compound; symmetry; theory; G_VRH [GPa]; aggregate Young's modulus Y (VRH) [GPa]; Poisson's ratio (Hill)
SnO; Pmn21; rev-vdW-DF2; 13.03; 31.97; 0.227